Simulation summary

DD-RSH-CAM run on Al2SbAs (space group P-4m2, No. 115), oxygen interstitial, ordered alloy (remark: a lower state may be missing; a charge may not be stable; this method missed its lab check) finished: highest stable charge = 1 e